bixbyite indium(III) oxide, H–Al complex (Hᵢ–Al_In), charge +1, on the In site with 6 O at 2.18 Å, atom: In with 6 O at 2.10 to 2.62 Å, 3.4 Å from the defect / PBEsol ΔSCF on r2SCAN geometries (remark: such values missed their lab check, which had only other elements) / In 3d core-level shift relative to the same site in the perfect crystal: 0.64 eV / ΔEB(In 3d) relative to the perfect-crystal In site average: 0.65 eV
thermal ALD of TiAl on Al-terminated γ-TiAl(110) from Ti(CH3CH(CH3)O)4, then Al(N(CH3)2)3, then H2, doses: 10 Pa for 2 s then 100 Pa for 10 s then 100 Pa for 10 s, with 5 s purges / a mean-field microkinetic model on r2SCAN+rVV10//rev-vdW-DF2 (worse than guessing on published processes) (remark: this model missed its lab check; the model has no sink for the precursor's carbon, so any that stays limits growth; saturation is unsure, as dense layers rebuild the surface; the slab's lower magnetic state isn't used; no growth of TiAl, with solid TiC favoured; that may be false, as this functional puts deposition too far uphill; not yet steady) / net number of Al atoms deposited per unit area per cycle at 200 °C: 0.00 atoms/nm² / net number of Ti atoms deposited per unit area per cycle at 200 °C: 0.011 atoms/nm² / net number of Al atoms deposited per unit area per cycle at 300 °C: -0.0078 atoms/nm² / net number of Ti atoms deposited per unit area per cycle at 300 °C: 0.00 atoms/nm²